DFT results

* hexagonal InTe in P-6m2, no. 187, two-dimensional crystal, 2-layer stack: LDA (remark: doubtful) electron affinity (EA) 4.1 eV